- CdPbTe2 in P3m1, No. 156: DFT (PBEsol) average volume per atom 39.2 Å3/atom
- rock-salt MgS, strained +5.4% in shear between [001] and [110]: optB88-vdW mh* (harmonic average over directions) 0.511 m₀, energy relative to the unstrained structure 9.136 meV/atom, σ_shear 3.073 GPa
- Hf2ZrSnSe8 in I-42m, No. 121: mBJ effective mass of electrons 0.66 m₀
- Sn4S3Se2Te3 in Pm, -3.6% uniaxial strain along [010]: PBE+D3(BJ) near-Fermi-level density of states (DOS, window half-width ≈ 0.4 eV) 0.322 states/eV per atom, energy relative to the unstrained structure 6.648 meV/atom, uniaxial stress σ (positive in tension) -1.745 GPa